Simulation summary

At the DFT-PBEsol level, Pb2HgS2Cl2 [C2/m, monoclinic] (+3% biaxial strain in the (001) plane, other dimensions held) (remark: doubtful) shows an electron band mass of 0.50 m_e.
At the DFT (LDA) level, Cu2ZnTiS2Se2 [Fmm2, orthorhombic] shows an electron band mass of 1.07 m_e.